First-principles data

HSE06 (partly with r2SCAN force constants) + T-matrix and Boltzmann transport gives substitutional Sr on the Si site (Sr_Si) in zinc-blende SiC (charge +2, 2 unpaired electrons, no free-carrier scattering, 1e20 defects/cm³) (remark: the same calculation in r2SCAN missed its lab check on dopants that give free carriers; the defect's scattering is probably a little low; leaves out scattering by the defect's spin or reorientation; from a small supercell, whose images affect the defect strongly) an average inverse phonon lifetime due to defects at 2 THz of 4.0 ns⁻¹, an average inverse phonon lifetime due to defects at 3 THz of 470 ns⁻¹, an average inverse phonon lifetime due to defects at 4 THz of 130 ns⁻¹, an average inverse phonon lifetime due to defects at 6 THz of 55 ns⁻¹, an average inverse phonon lifetime due to defects at 8 THz of 130 ns⁻¹ and an average inverse phonon lifetime due to defects at 12 THz of 110 ns⁻¹.